| formula | space group | case | theory | remark | result |
|---|---|---|---|---|---|
| tetragonal Zn₄PbS₅ | I4/mmm | - | N12 | - | density of states within about 0.2 eV of the Fermi level 0.095 states/eV per atom |
| rhombohedral ZrAl₂BaO₆ | R32 | - | GGA-PBEsol | - | calculated smallest direct gap 3.121 eV |
| TiRh | P4/mmm | +1.5% uniaxial strain along [001] | PET-MAD-S 1.6 (machine-learned potential) | - | energy relative to the unstrained cell 0.993 meV/atom; uniaxial stress, positive in tension 1.503 GPa |
| C5N4 | R3c | - | rev-vdW-DF2 | - | energy of formation 0.68 eV/atom |
| BaSr2Ca3 | P4/mmm | - | r²SCAN | - | calculated band gap 0.00 eV |
| PdPt3Si4 | P-1 | - | r²SCAN | - | density of states within about 0.4 eV of the Fermi level 0.233 states/eV per atom; energy relative to the Pm order -2.790 meV/atom |
| monoclinic Ga₃InTe₂Se₂ | Cm | uniaxial [010] strain of -2% | HSE06+D3 | - | longest distance from Ga to its first shell of neighbours 2.620 Å; mean transverse strain 0.324 % |
| rhombohedral CuNa₄Br₅ | R3m | - | GGA-PBEsol | - | hole mass (harmonic mean over directions) 1.256 m_e |
| tetragonal Al₃Ag₃Co₂ | P4/mmm | at 5 gigapascals | GGA-PBEsol | - | lattice constant a 2.985 Å; lattice constant c 12.15 Å; density 8.007 g/cm³; mean distance to the nearest neighbour 2.517 Å; shortest distance from Al to its first shell of neighbours 2.373 Å; longest distance from Al to its first shell of neighbours 3.249 Å |
| Mn3FeNi4 | P4/mmm | - | PET-OMat-S (machine-learned potential) | - | volume 12.0 Å³/atom |
| SrRh2SiGe | P4/nmm | - | HSE06 | without LO-TO splitting | top optical phonon 374 cm-1 |
| cubic Ag₇Rh | Fm3̄m | - | MACE-MPA-0 (machine-learned potential) | - | bulk modulus 98 GPa |
| AlHf2NbO8 | I-4m2 | -2.4% biaxial strain in the (001) plane, other dimensions held | DD-RSH-CAM | - | calculated band gap 5.28 eV |
| cubic PtIr | Pm3̄m | - | rev-vdW-DF2 | - | density of states within about 0.2 eV of the Fermi level 1.511 states/eV per atom; mean Fermi velocity 3.648 10⁵ m/s |
| rhombohedral Te₃As₄ | R3̄m | (0001) biaxial strain, ε = -2.4% | r2SCAN+D3(BJ) | - | volume 25.4 Å³/atom |
| hexagonal AuLuSi | P6̄m2 | uniaxial [0001] strain of +0.75% | GGA-PBEsol | - | density of states within about 0.2 eV of the Fermi level 0.237 states/eV per atom; energy relative to the unstrained cell 0.379 meV/atom; uniaxial stress, positive in tension 0.862 GPa |
| monoclinic copper germanium sulfide | - | - | r²SCAN | - | volume 18.3 Å³/atom |
| cubic AgScKFrCl₆ | F4̄3m | - | TM | - | energy of formation -1.88 eV/atom |
| cubic Ga₄Ni₄Ru₃FeMn₄ | P4̄3m | uniaxial [111] strain of +1.5% | HSE06 | - | calculated band gap 0.00 eV |
| tetragonal GaPd₆Mg | P4/mmm | - | GGA-PBEsol | - | calculated band gap 0.00 eV |
| hexagonal GaFe₃C₂ | P6₃/mmc | - | r²SCAN | doubtful: two programs disagree under PBEsol | energy of formation 0.27 eV/atom |
| tetragonal AlCoRu₂ | P4/mmm | - | PET-OMat-S (machine-learned potential) | without LO-TO splitting | top optical phonon 356 cm-1 |
| Tl2NbO3F | I4mm | -1% uniaxial strain along [100] | PET-OMat-S (machine-learned potential) | - | volume 17.8 Å³/atom |
| CdMoN2 | P63mc | - | vdW-DF-cx | - | calculated band gap 0.00 eV |